Calculations on a neutral sulfur-site vacancy (V(S)) (site 1 of 3) in TiSn3S6Se2 (space group C2) (24-atom cell, μi = μi(pure element)) with PBEsol yield a formation energy of 0.99 eV. Calculations on a neutral gallium self-interstitial (Ga(i)) in ordered GaP0.8Sb0.2 (space group Cm) (30-atom cell, μi = μi(pure element)) with r²SCAN yield a formation energy of 3.63 eV. Calculations on a neutral niobium self-interstitial (Nb(i)) in Rb3NbSe3Te (space group R3m) (32-atom cell, μi = μi(pure element)) with PBEsol yield a formation energy of 2.34 eV. With r²SCAN, we obtain for a neutral zirconium-site vacancy (V(Zr)) in ZrIr2Cu (space group P4/mmm) (32-atom cell, μi = μi(pure element)) a formation energy of 5.42 eV. With PET-OMAD-S (machine-learned potential), we obtain for a neutral scandium-on-silver antisite defect (Sc(Ag)) (next to 6 Ag and 8 Sc) in Sc2Ag3 (space group I4/mmm) (Sc-rich limit, 25-atom supercell) a formation energy of 0.52 eV. Calculations on a neutral titanium-on-tantalum antisite defect (Ti(Ta)) in Ti6TaAlC4 (space group P-6m2) (48-atom cell, μi = μi(pure element)) with HSE06 (remark: doubtful: it includes the strain energy of another functional's geometry) yield a formation energy of -0.11 eV. With r²SCAN, we obtain for a neutral palladium-site vacancy (v(Pd)) (site 2 of 5) in VPd14Al (space group P4/mmm) (32-atom cell, μi = μi(pure element)) a formation energy of 1.11 eV. With PBEsol, we obtain for a neutral tungsten-on-tantalum antisite defect (W(Ta)) (site 2 of 3) in Ta2NbW3 (space group Cmmm) (36-atom cell, μi = μi(pure element)) a formation energy of -0.07 eV. With LDA, we obtain for a neutral tungsten-site vacancy (V(W)) in TaWMoP3 (space group R3) (24-atom cell, μi = μi(pure element)) (remark: doubtful: it includes the strain energy of another functional's geometry) a formation energy of 2.09 eV. Calculations on a neutral molybdenum-site vacancy (V(Mo)) in NbW6Mo (space group P4/mmm) (32-atom cell, μi = μi(pure element)) with r²SCAN yield a formation energy of 4.12 eV. With r2SCAN+SOC, we obtain for a neutral niobium-site vacancy (V(Nb)) in Nb6PtAl (space group Pm-3) (32-atom cell, μi = μi(pure element)) (remark: doubtful: it includes the strain energy of another functional's geometry) a formation energy of 2.35 eV. Calculations on a neutral selenium-site vacancy (V(Se)) in ordered Cd0.5Zn0.5S0.75Se0.25 (space group P2) (32-atom cell, μi = μi(pure element)) with r2SCAN+D3(BJ)-ATM yield a formation energy of 3.09 eV. With r²SCAN, we obtain for neutral interstitial nitrogen (N(i)) in ScNb2Rh9 (space group P4/mmm) (48-atom cell, μi = μi(pure element)) a formation energy of 0.09 eV. With PBEsol, we obtain for a neutral Al-on-Ge antisite in LaAlGe (space group P63/mmc) (48-atom cell, from the pure elements) a formation energy of 0.67 eV. With r²SCAN, we obtain for a neutral hafnium-on-copper antisite defect (Hf(Cu)) in HfCu4Al (space group F-43m) (48-atom cell, μi = μi(pure element)) a formation energy of 1.84 eV. With HSE06, we obtain for a neutral Pd vacancy in Ba8Pd3Cu (space group R-3m) (24-atom cell, from the pure elements) (remark: doubtful: it includes the strain energy of another functional's geometry) a formation energy of 1.43 eV. With PBEsol, we obtain for a neutral Gd vacancy (site 1 of 4) in Gd2Ge2O7 (space group P1) (44-atom cell, from the pure elements) a formation energy of 13.71 eV. With PBEsol, we obtain for a neutral sulfur-site vacancy (V(S)) (site 7 of 8) in ordered Cd0.5Hg0.375Zn0.125S (space group Pm) (32-atom cell, μi = μi(pure element)) a formation energy of 2.66 eV. With optB86b-vdW, we obtain for a neutral selenium-site vacancy (V(Se)) (site 3 of 7) in NbW3Se7Te (space group P3m1) (48-atom cell, μi = μi(pure element)) (remark: doubtful: it includes the strain energy of another functional's geometry) a formation energy of 3.46 eV. With PET-MAD-S 1.6 (machine-learned potential), we obtain for a neutral As interstitial in RuPdAs (space group F-43m) (48-atom cell, from the pure elements) a formation energy of 1.95 eV. With PBEsol, we obtain for neutral interstitial carbon (C(i)) in HfRh6Sb (space group P4/mmm) (32-atom cell, μi = μi(pure element)) a formation energy of -0.31 eV. Calculations on a neutral H interstitial in Cd4Se3Te (space group Pm) (32-atom cell, from the pure elements) with PBEsol yield a formation energy of 1.71 eV. Calculations on a neutral niobium-site vacancy (V(Nb)) (site 1 of 2) in TiNb4WC4 (space group P-1) (30-atom cell, μi = μi(pure element)) with r²SCAN yield a formation energy of 4.25 eV. Calculations on a neutral indium-site vacancy (V(In)) (site 1 of 2) in ordered In0.25Ga0.375Al0.375Sb (space group P1) (32-atom cell, μi = μi(pure element)) with r²SCAN (remark: doubtful) yield a formation energy of 2.54 eV. Calculations on a neutral thallium-on-aluminum antisite defect (Tl(Al)) in NaTl2AlF6 (space group Fm-3m) (40-atom cell, μi = μi(pure element)) with r2SCAN+D3(BJ)-ATM yield a formation energy of 8.38 eV. With optPBE-vdW, we obtain for a neutral gallium self-interstitial (Ga(i)) in CaGa2Al (space group Pnma) (32-atom cell, μi = μi(pure element)) (remark: doubtful: it includes the strain energy of another functional's geometry) a formation energy of 0.95 eV. Calculations on a neutral sodium-site vacancy (V(Na)) in Na2Li2HfO4 (space group C2/m) (27-atom cell, μi = μi(pure element)) with SevenNet-l3i5+D3(BJ) (machine-learned potential) yield a formation energy of 3.78 eV. With r2SCAN+rVV10, we obtain for a neutral B interstitial in SrNiGa3 (space group I4mm) (25-atom cell, from the pure elements) (remark: doubtful: it includes the strain energy of another functional's geometry) a formation energy of 1.28 eV. Calculations on a neutral Zn-on-Hg antisite (site 1 of 2) in CdHgZnTe3 (space group P3m1) (36-atom cell, from the pure elements) with PBEsol yield a formation energy of -0.52 eV. Calculations on a neutral cobalt-on-silicon antisite defect (Co(Si)) in CaCo2SiP (space group I4mm) (25-atom cell, μi = μi(pure element)) with vdW-DF-cx (remark: doubtful: it includes the strain energy of another functional's geometry) yield a formation energy of 2.15 eV. With PBEsol, we obtain for a neutral Ba vacancy in BaMg2Ag4 (space group I4/mmm) (28-atom cell, from the pure elements) a formation energy of 2.75 eV. With LDA, we obtain for a neutral As-on-P antisite (site 3 of 4) in InGa5P4As2 (space group Cm) (36-atom cell, from the pure elements) (remark: doubtful: it includes the strain energy of another functional's geometry) a formation energy of 0.09 eV.